{"formula": "Zr2AlSi2", "sg": "Immm", "case": "(100) surface, 3.9 Å film", "xc": "GGA-PBEsol", "density of states within about 0.2 eV of the Fermi energy [states/eV per atom]": 0.765}
{"formula": "BaIrNiZn", "sg": "R3m", "case": "(11-20) facet, 6.4-Å-thick slab", "xc": "HSE", "remark": "doubtful: the cells may differ in a second way, such as a distortion that only some of them made, so their differences needn't come from the stated change", "density of states within about 0.2 eV of the Fermi energy [states/eV per atom]": 0.514}
{"formula": "BaCo6As4", "sg": "I4/mmm", "case": "(101) surface, 3.7 Å film", "xc": "r²SCAN", "density of states within about 0.2 eV of the Fermi energy [states/eV per atom]": 0.554, "near-E_F spin polarization [%]": -4.38, "highest spin magnetic moment among all atomic sites [μB]": 1.992}
{"formula": "Sr3Zn2Sn2", "sg": "Immm", "case": "(100) surface, 11.4 Å film", "xc": "HSE", "density of states within about 0.2 eV of the Fermi energy [states/eV per atom]": 0.515}
{"formula": "Hf2NbCN2", "sg": "I4mm", "xc": "vdW-DF3-opt1", "density of states within about 0.2 eV of the Fermi energy [states/eV per atom]": 0.301}
{"formula": "Ti5CuAl4", "sg": "P4/mmm", "case": "(101) surface, 8.3 Å film", "xc": "DFT-LDA", "density of states within about 0.2 eV of the Fermi energy [states/eV per atom]": 1.114}
{"formula": "Y2GeSb", "sg": "Cmcm", "xc": "r²SCAN", "density of states within about 0.2 eV of the Fermi energy [states/eV per atom]": 0.333}
{"formula": "Ti3AuAl2", "sg": "Cmmm", "xc": "SCAN+rVV10", "density of states within about 0.2 eV of the Fermi energy [states/eV per atom]": 0.907}
{"formula": "MgY2S3", "sg": "P-3m1", "case": "(11-20) facet, 7.6-Å-thick slab", "xc": "GGA-PBEsol", "density of states within about 0.2 eV of the Fermi energy [states/eV per atom]": 0.426}
{"formula": "Ti2CuH2", "sg": "I4/mmm", "case": "(100) facet, 9.3-Å-thick slab", "xc": "HSE", "density of states within about 0.2 eV of the Fermi energy [states/eV per atom]": 0.342}
{"formula": "CoNi2Si6", "sg": "C2/m", "xc": "r²SCAN+rVV10", "density of states within about 0.2 eV of the Fermi energy [states/eV per atom]": 0.140}
{"formula": "ScTiIr", "sg": "P-62m", "case": "(10-10) facet, 3.8-Å-thick slab", "xc": "vdW-DF3-opt1", "density of states within about 0.2 eV of the Fermi energy [states/eV per atom]": 1.185}
{"formula": "Sc5Pd4Zn", "sg": "P4/mmm", "case": "(110) facet, 9.2-Å-thick slab", "xc": "BEEF-vdW", "remark": "doubtful", "density of states within about 0.2 eV of the Fermi energy [states/eV per atom]": 0.743}
{"formula": "Ca3Ir2B", "sg": "C2/c", "case": "(110) facet, 12.2-Å-thick slab", "xc": "HSE", "density of states within about 0.2 eV of the Fermi energy [states/eV per atom]": 0.300}
{"formula": "MgLa2Y", "sg": "I-4m2", "xc": "vdW-DF-cx", "density of states within about 0.2 eV of the Fermi energy [states/eV per atom]": 1.497, "average v_F [10⁵ m/s]": 2.599}
{"formula": "molybdenum hemicarbide (Mo2C)", "sg": "R-3m", "case": "(11-20) facet, 10.4-Å-thick slab", "xc": "GGA-PBEsol", "density of states within about 0.2 eV of the Fermi energy [states/eV per atom]": 0.855}
{"formula": "CuInGa3", "sg": "P2_1/m", "case": "(010) facet, 3.9-Å-thick slab", "xc": "GGA-PBEsol", "remark": "doubtful", "density of states within about 0.2 eV of the Fermi energy [states/eV per atom]": 0.324}
{"formula": "Rh2InSn", "sg": "I4/mmm", "case": "(100) facet, 4.4-Å-thick slab", "xc": "r²SCAN", "density of states within about 0.2 eV of the Fermi energy [states/eV per atom]": 0.872}
{"formula": "FePdSb4", "sg": "P2_1/c", "case": "(001) facet, 12.8-Å-thick slab", "xc": "HSE", "density of states within about 0.2 eV of the Fermi energy [states/eV per atom]": 0.365}
{"formula": "TaMoAs2", "sg": "P-3m1", "case": "(10-10) facet, 8.6-Å-thick slab", "xc": "GGA-PBEsol", "density of states within about 0.2 eV of the Fermi energy [states/eV per atom]": 0.778}
{"formula": "Ba2IrO3", "sg": "Immm", "xc": "DFT-LDA", "density of states within about 0.2 eV of the Fermi energy [states/eV per atom]": 0.267}
{"formula": "SrAgGe3", "sg": "I4mm", "xc": "r²SCAN", "density of states within about 0.2 eV of the Fermi energy [states/eV per atom]": 0.242}
{"formula": "LaRhAsO", "sg": "P4/nmm", "case": "(100) facet, 4.1-Å-thick slab", "xc": "r²SCAN", "density of states within about 0.2 eV of the Fermi energy [states/eV per atom]": 0.852}
{"formula": "Y2AuCuSi2", "sg": "P-6m2", "case": "(11-20) surface, 8.3 Å film", "xc": "SOGGA", "remark": "doubtful", "density of states within about 0.2 eV of the Fermi energy [states/eV per atom]": 0.366}
{"formula": "V5GaGe2", "sg": "I4/mcm", "case": "(101) facet, 10.6-Å-thick slab", "xc": "GGA-PBEsol", "density of states within about 0.2 eV of the Fermi energy [states/eV per atom]": 0.877}
{"formula": "TiPdNiAu", "sg": "I-4m2", "case": "(100) facet, 7.7-Å-thick slab", "xc": "optB86b-vdW", "density of states within about 0.2 eV of the Fermi energy [states/eV per atom]": 0.934}
{"formula": "MoCoGe", "case": "(001)-oriented slab, ~14 Å thick, indexed on the ordered crystal's axes", "xc": "r²SCAN", "remark": "doubtful: the cells may be in different spin or electronic states, so their differences needn't come from the stated change", "density of states within about 0.2 eV of the Fermi energy [states/eV per atom]": 0.858}
{"formula": "AgCu2Al", "sg": "P4mm", "case": "(110) surface, 10.9 Å film", "xc": "r²SCAN+D3(BJ)+SOC", "density of states within about 0.2 eV of the Fermi energy [states/eV per atom]": 0.328}
{"formula": "RhPd2In6", "sg": "P-3m1", "case": "(11-20) facet, 8.9-Å-thick slab", "xc": "r²SCAN", "remark": "doubtful", "density of states within about 0.2 eV of the Fermi energy [states/eV per atom]": 0.472}
{"formula": "RhCo2", "sg": "P4/nmm", "case": "(100) facet, 10.3-Å-thick slab", "xc": "HSE", "density of states within about 0.2 eV of the Fermi energy [states/eV per atom]": 0.360, "near-E_F spin polarization [%]": -32.94, "highest spin magnetic moment among all atomic sites [μB]": 2.212}
{"formula": "AgSnMnTe3", "sg": "P2_1/m", "case": "(001) facet, 9.3-Å-thick slab", "xc": "GGA-PBEsol", "density of states within about 0.2 eV of the Fermi energy [states/eV per atom]": 0.237, "near-E_F spin polarization [%]": 87.50, "highest spin magnetic moment among all atomic sites [μB]": 3.866}
{"formula": "FeCo3Ge", "sg": "Cmcm", "case": "(001) facet, 4.0-Å-thick slab", "xc": "optB88-vdW", "density of states within about 0.2 eV of the Fermi energy [states/eV per atom]": 1.074, "highest spin magnetic moment among all atomic sites [μB]": 2.907}